compound & symmetry & case & functional & E$_{vac}$ − E$_{CBM}$ [eV] \\
\hline
ordered GaP$_{0.5}$As$_{0.5}$ & - & thin film exposing the (010) face, about 14 Å thick ({11-20} on the underlying hexagonal axes), with Sb for the outermost As & DFT (PBEsol) & 4.21 \\
RhAsS & P213 & (110) surface, 4.1 Å film & r2SCAN meta-GGA & 5.01 \\
LiZrRhPb & F-43m & (110) surface, 11.5 Å film & HSE06 hybrid DFT & 3.05 \\
Rb2CaCl2I2 & I4/mmm & (100) surface, 13.3 Å film & DFT (PBEsol) & 1.67 \\